First-principles data

DFT (r2SCAN) gives ordered Hf0.4Zr0.4Ti0.2N (Immm) ((010)-plane biaxial strain: -3%) a density of states within about 0.2 eV of the Fermi level of 0.309 states/eV per atom, an energy relative to the unstrained cell of 45.50 meV/atom and a mean in-plane stress, positive in tension of -22.93 GPa.
SevenNet-l3i5 (machine-learned potential) predicts that Pb2CuTeO6 (I4/m) ((001)-plane biaxial strain: +1%) has a volume of 13.3 Å³ per atom.
DFT-LDA predicts that SiSe2 (P3121) has a computed band gap of 1.60 eV. As measured, SiSe2 (phase not stated) has a band gap of 2.4 eV.
GW (G0W0 from PBE) predicts that CsKCdSe2 (P-4m2) has a computed smallest direct gap of 2.302 eV.